{"compound": "tetragonal HfZr₃N₄", "space_group": "P4/mmm", "method": "PET-MAD-S 1.6 (machine-learned potential)", "shear modulus (Hill average) [GPa]": 132.1, "Young's modulus (Hill average) [GPa]": 328.1, "elastic constant C11 [GPa]": 377.8, "elastic constant C12 [GPa]": 183.8, "elastic constant C13 [GPa]": 74.43, "elastic constant C33 [GPa]": 484.2}
{"compound": "Ti2S3Se", "space_group": "P3m1", "method": "LAK", "remark": "doubtful: it includes the strain energy of another functional's geometry", "formation energy [eV/atom]": -1.23}
{"compound": "tetragonal ThCu₂Pb₂", "space_group": "P4/nmm", "method": "PET-MAD-S 1.6 (machine-learned potential)", "lowest optical phonon at the zone centre (negative if imaginary) [cm⁻¹]": -44.31}
{"compound": "orthorhombic Nb₃Mo₃PtAl", "space_group": "Pmm2", "method": "PW91", "density of states within about 0.2 eV of the Fermi level [states/eV per atom]": 1.125}
{"compound": "rhombohedral SnGeSe₂", "space_group": "R3m", "method": "GGA-PBE", "volume [Å³/atom]": 25.8}
{"compound": "trigonal W₃MoSe₅Te₃", "space_group": "P3m1", "system": "-1.5% biaxial strain in the (0001) plane", "method": "rev-vdW-DF2", "lattice constant a [Å]": 3.342, "lattice constant c [Å]": 27.17, "density [g/cm³]": 9.004, "mean distance to the nearest neighbour [Å]": 2.605, "shortest distance from Te to its first shell of neighbours [Å]": 2.716, "longest distance from Te to its first shell of neighbours [Å]": 2.725}
{"compound": "orthorhombic CoFePt₂Ni₄", "space_group": "Pmmm", "system": "-0.8% biaxial strain in the (001) plane", "method": "GGA-PBE", "net magnetic moment [μB/atom]": 1.02}
{"compound": "monoclinic Ca₃TbMn₄O₁₂", "space_group": "Pm", "method": "PBE+U", "lattice constant a [Å]": 5.339, "lattice constant b [Å]": 7.577, "lattice constant c [Å]": 5.458, "β of the conventional cell [°]": 90.20}
{"compound": "orthorhombic Y₂GaSn₂As", "space_group": "Amm2", "system": "-1.6% uniaxial strain along [100]", "method": "MACE-MPA-0 (machine-learned potential)", "volume [Å³/atom]": 23.8}
{"compound": "ScVZn2", "space_group": "P4/mmm", "system": "spins alternating (100) planes", "method": "GGA-PBEsol", "volume [Å³/atom]": 15.4}
{"compound": "hexagonal WSiC₂", "space_group": "P6₃mc", "system": "-1.5% uniaxial strain along [11-20]", "method": "GGA-PBE", "calculated band gap [eV]": 0.00}
{"compound": "cubic ScNiSb", "space_group": "F4̄3m", "system": "on the lattice of LuNiSb", "method": "MACE-MPA-0 (machine-learned potential)", "lowest optical phonon at the zone centre (negative if imaginary) [cm⁻¹]": 173.8}
{"compound": "tetragonal MgZnF₄", "space_group": "I4₁/amd", "system": "at 2.5 GPa", "method": "PBE+D3", "mean electron effective mass [m_e]": 0.45}
{"compound": "cubic perovskite PbGeO₃", "system": "+1% uniaxial strain along [001]", "method": "GGA-PBEsol", "density [g/cm³]": 9.569, "mean distance to the nearest neighbour [Å]": 2.078, "shortest distance from Ge to its first shell of neighbours [Å]": 1.915, "longest distance from Ge to its first shell of neighbours [Å]": 1.939, "mean transverse strain [%]": -0.300, "experimental value": "unstrained PbGeO3 (phase not stated): density = 6.54 g/cm³ (single crystal)"}
{"compound": "HfSi2O6", "space_group": "C222", "system": "+2% uniaxial strain along [010]", "method": "rSCAN", "remark": "doubtful", "hole mass (harmonic mean over directions) [m_e]": 2.041}
{"compound": "tetragonal NiFe", "space_group": "P4/nmm", "system": "+1% biaxial strain in the (110) plane", "method": "GGA-PBE", "calculated band gap [eV]": 0.00}